Calculated properties

single oxygen vacancy near the interface between (100)-oriented orthorhombic HfO2 and the amorphous SiO2 beneath it, 3.0 Å inside o-HfO2 from interface #2, site with 4 Hf neighbours by r2SCAN (remark: one site in one model; a metastable level in HSE06; the defect moves or rebonds away from this site; a nearby site is lower; a lower state of another sort isn't counted; the same calculation in HSE06 missed its lab check) -> Et − EV (+2/+1, o-HfO2) 3.14 eV